DFT results

formula, symmetry, method, Drude plasma energy ħΩ_p [eV], "vF,rms [×10⁵ m/s]", λ × ρ0 [×10⁻¹⁶ Ω m²], minimum plasma energy ħω_p [eV], "ωp,max [eV]", resistivity × MFP along the best axis [×10⁻¹⁶ Ω m²]
ZrTiAs, I4/mmm, DFT (r2SCAN), 3.51, 4.33, 18.0, 1.89, 4.08, 13.4
YScMg6, #123, DFT (r2SCAN), 3.24, 3.30, 17.9, 3.22, 3.27, 17.7
BaPtSi3, #107, DFT (r2SCAN), 4.52, 6.82, 17.3, 3.73, 4.87, 15.4
CaScMgPt2, I-4m2, DFT (r2SCAN), 4.05, 5.84, 18.6, 3.53, 4.93, 12.8